Computed values

With r²SCAN, we obtain for trigonal BaRhO6Cl [P312] a G_Hill of 44.43 GPa, a polycrystalline Young's modulus (Hill) of 116.7 GPa, a C11 of 217.2 GPa, a C12 of 104.6 GPa, a C13 of 47.00 GPa and a C33 of 145.6 GPa. With MACE-MPA-0 (machine-learned potential), we obtain for cubic Sr2ZrTaO6 [Fm-3m] a G_Hill of 71.29 GPa, a polycrystalline Young's modulus (Hill) of 186.2 GPa, a C11 of 305.5 GPa, a C12 of 86.68 GPa, a C44 of 53.16 GPa and a Poisson's ratio (Hill) of 0.306. Calculations on monoclinic Pd3PtNi6 [Cm] (Cm order with 41% unlike pairs) with EAM (force field) yield a G_Hill of 48.18 GPa, a polycrystalline Young's modulus (Hill) of 132.1 GPa, a Γ-point frequency of the computational cell's topmost phonon branch of 276.8 cm-1, a relative energy taking the Pm atomic ordering with 54% unlike-species pairs as zero of -9.399 meV/atom, a Poisson's ratio (Hill) of 0.371 and an isotropic aggregate V_P of 4.521 km/s. With PET-MAD-S 1.6 (machine-learned potential), we obtain for Al3Se2S [C2/m] (C2/m order) a G_Hill of 36.50 GPa, a polycrystalline Young's modulus (Hill) of 92.49 GPa, a Γ-point frequency of the computational cell's topmost phonon branch of 329.9 cm-1, a configurational energy (Immm ordering taken as zero) of 0.348 meV/atom, a Poisson's ratio (Hill) of 0.267 and an isotropic aggregate V_P of 5.352 km/s. With PET-OMat-S (machine-learned potential), we obtain for monoclinic Zr2Nb2B3 [C2/m] a G_Hill of 85.68 GPa, a polycrystalline Young's modulus (Hill) of 217.0 GPa, a Poisson's ratio (Hill) of 0.266, an isotropic aggregate V_P of 6.566 km/s, a polycrystalline transverse sound velocity of 3.705 km/s and a Debye temperature Θ_D from the average sound velocity of 495.0 K. With PET-OMat-S (machine-learned potential), we obtain for monoclinic Ba2Mg6Si2Ge [Cm] a G_Hill of 29.78 GPa, a polycrystalline Young's modulus (Hill) of 71.51 GPa, a Γ-point frequency of the computational cell's topmost phonon branch of 302.7 cm-1, a configurational energy (Amm2 ordering taken as zero) of 0.058 meV/atom, a Poisson's ratio (Hill) of 0.201 and an isotropic aggregate V_P of 5.017 km/s. With PET-OMat-S (machine-learned potential), we obtain for monoclinic Au4Mn2Li3 [C2/m] a G_Hill of 24.80 GPa, a polycrystalline Young's modulus (Hill) of 66.56 GPa, a Poisson's ratio (Hill) of 0.342, an isotropic aggregate V_P of 3.130 km/s, a polycrystalline transverse sound velocity of 1.535 km/s and a Debye temperature Θ_D from the average sound velocity of 203.3 K. With SevenNet-0 (machine-learned potential), we obtain for MgGeTl2In2O8 [Cm] a G_Hill of 22.93 GPa, a polycrystalline Young's modulus (Hill) of 62.22 GPa, a Poisson's ratio (Hill) of 0.357, an isotropic aggregate V_P of 3.874 km/s, a polycrystalline transverse sound velocity of 1.828 km/s and a Debye temperature Θ_D from the average sound velocity of 248.8 K. With SevenNet-l3i5 (machine-learned potential), we obtain for In6AlAs6Sb [R3m] a G_Hill of 20.61 GPa, a polycrystalline Young's modulus (Hill) of 54.18 GPa, a C11 of 78.12 GPa, a C12 of 35.19 GPa, a C13 of 31.65 GPa and a C33 of 84.54 GPa. With MACE-MPA-0 (machine-learned potential), we obtain for MnGaB [Cmmm] a G_Hill of 84.80 GPa, a polycrystalline Young's modulus (Hill) of 216.0 GPa, a Poisson's ratio (Hill) of 0.274, an isotropic aggregate V_P of 6.330 km/s, a polycrystalline transverse sound velocity of 3.534 km/s and a Debye temperature Θ_D from the average sound velocity of 526.0 K. With MACE-MPA-0 (machine-learned potential), we obtain for cubic V2Pt6B [Fm-3m] a G_Hill of 39.30 GPa, a polycrystalline Young's modulus (Hill) of 111.0 GPa, a C11 of 296.0 GPa, a C12 of 169.0 GPa, a C44 of 28.21 GPa and a Poisson's ratio (Hill) of 0.412. With PET-OMat-S (machine-learned potential), we obtain for cubic NbCr3C4 [Pm-3m] a G_Hill of 116.7 GPa, a polycrystalline Young's modulus (Hill) of 287.0 GPa, a C11 of 404.8 GPa, a C12 of 63.51 GPa, a C44 of 90.06 GPa and a Poisson's ratio (Hill) of 0.230. With MACE-MPA-0 (machine-learned potential), we obtain for orthorhombic IrCoZn6 [Pmm2] a G_Hill of 37.61 GPa, a polycrystalline Young's modulus (Hill) of 102.2 GPa, a Poisson's ratio (Hill) of 0.359, an isotropic aggregate V_P of 4.168 km/s, a polycrystalline transverse sound velocity of 1.954 km/s and a Debye temperature Θ_D from the average sound velocity of 274.6 K. Calculations on ScHfMn4 [P4/mmm] with PET-OMat-S (machine-learned potential) yield a G_Hill of 63.77 GPa, a polycrystalline Young's modulus (Hill) of 164.0 GPa, a C11 of 244.1 GPa, a C12 of 63.64 GPa, a C13 of 75.52 GPa and a C33 of 231.0 GPa. With PET-MAD-S 1.6 (machine-learned potential), we obtain for La2Au2Cu [C2/m] a G_Hill of 17.79 GPa, a polycrystalline Young's modulus (Hill) of 48.80 GPa, a Poisson's ratio (Hill) of 0.371, an isotropic aggregate V_P of 2.935 km/s, a polycrystalline transverse sound velocity of 1.328 km/s and a Debye temperature Θ_D from the average sound velocity of 154.1 K. Calculations on rhombohedral Hf5C4Se [R-3m] with SevenNet-0 (machine-learned potential) yield a G_Hill of 110.0 GPa, a polycrystalline Young's modulus (Hill) of 280.9 GPa, a C11 of 354.4 GPa, a C12 of 110.6 GPa, a C13 of 145.6 GPa and a C33 of 378.8 GPa. Calculations on tetragonal Ti4Mg3 [I4/mmm] with EAM (force field) yield a G_Hill of 27.05 GPa, a polycrystalline Young's modulus (Hill) of 72.73 GPa, a C11 of 137.3 GPa, a C12 of 34.63 GPa, a C13 of 63.56 GPa and a C33 of 102.8 GPa. Calculations on Na2TlPO4 [I-42m] with SevenNet-l3i5 (machine-learned potential) yield a G_Hill of 16.57 GPa, a polycrystalline Young's modulus (Hill) of 44.55 GPa, a C11 of 91.66 GPa, a C12 of 33.31 GPa, a C13 of 39.48 GPa and a C33 of 46.45 GPa. With MACE-MPA-0 (machine-learned potential), we obtain for cubic LiMgPdPb [F-43m] a G_Hill of 24.70 GPa, a polycrystalline Young's modulus (Hill) of 64.57 GPa, a C11 of 71.83 GPa, a C12 of 47.81 GPa, a C44 of 39.85 GPa and a Poisson's ratio (Hill) of 0.307. With PET-OMAD-S (machine-learned potential), we obtain for monoclinic Sn3VN [C2/m] a G_Hill of 18.78 GPa, a polycrystalline Young's modulus (Hill) of 51.49 GPa, a Poisson's ratio (Hill) of 0.371, an isotropic aggregate V_P of 3.681 km/s, a polycrystalline transverse sound velocity of 1.668 km/s and a Debye temperature Θ_D from the average sound velocity of 203.9 K. With MACE-MPA-0 (machine-learned potential), we obtain for Ni7Ag2 [P-62m] a G_Hill of 16.42 GPa, a polycrystalline Young's modulus (Hill) of 47.29 GPa, a C11 of 159.2 GPa, a C12 of 153.7 GPa, a C13 of 70.19 GPa and a C33 of 281.3 GPa. With PBEsol, we obtain for rhombohedral CdIn2O4 (cadmium indium oxide) [R3m] a G_Hill of 43.82 GPa, a polycrystalline Young's modulus (Hill) of 119.2 GPa, a C11 of 212.4 GPa, a C12 of 111.5 GPa and a C13 of 102.9 GPa. With PET-OMat-S (machine-learned potential), we obtain for tetragonal MgPd5Sn [P4/mmm] a G_Hill of 38.42 GPa, a polycrystalline Young's modulus (Hill) of 104.1 GPa, a C11 of 152.8 GPa, a C12 of 89.32 GPa, a C13 of 111.4 GPa and a C33 of 144.3 GPa. With EAM (force field), we obtain for orthorhombic PtAu4Cu3 [Pmmm] a G_Hill of 41.30 GPa, a polycrystalline Young's modulus (Hill) of 113.6 GPa, a Poisson's ratio (Hill) of 0.376, an isotropic aggregate V_P of 3.535 km/s, a polycrystalline transverse sound velocity of 1.578 km/s and a Debye temperature Θ_D from the average sound velocity of 216.4 K.